Simulation summary

compound  case  functional  remark  intrinsic activation energy of the surface step, from the adsorbed reactant [eV]
reaction Al(acac)(CH3)* → Al(acac)* + CH3* on Al/Cu-terminated θ-CuAl2(101)  acac: acetylacetonate  optB88-vdW//rev-vdW-DF2  the same calculation in rev-vdW-DF2 missed its lab check  1.01